First-principles data

GaAlN2 in Pna21, (110) surface | r2SCAN meta-GGA | surface energy per unit area: 2.17 J/m²